Calculated properties

[HSE06] zinc-blende GaP (space group F-43m, no. 216), Si-Te pair (Si_Ga–Te_P): net spin moment at charge +2 = 0 μB, net spin moment at charge 0 = 0 μB
[r²SCAN+rVV10] triclinic C12H12BIN8Pb (space group P-1, no. 2), (1-11) surface plane, terminated by H (out of BC3NH3), with C (out of C2N2H), H (out of NH), CH, H (out of PbCH2), a half layer of N, PbCH (out of PbCH2), C, C, N (out of NH), CN2H (out of C2N2H), NH, C2H, BC3NH2 (out of BC3NH3) and CN2H2I beneath: calculated band gap at the surface = 3.42 eV